Computed values

Task: estimate the PBEsol result for the Ti_Al⁰ defect in TiWMoAl (space group F-43m, cubic) (32-atom host supercell).
Answer: density of states within about 0.4 eV of the Fermi energy 0.794 states/eV per atom